crystal & space group & case & method & remark & heat of solution from its element [eV] \\
\hline
Al6Fe & Cmcm, orthorhombic & dilute Sn impurity & r2SCAN meta-GGA & it replaces Al; with a chemical potential of 0.0 eV for the replaced atom & 1.26 \\
Ti6Si2B & P-62m, hexagonal & dilute Cu impurity & r2SCAN meta-GGA & it replaces Si; with a chemical potential of -2.23 eV for the replaced atom & 0.46 \\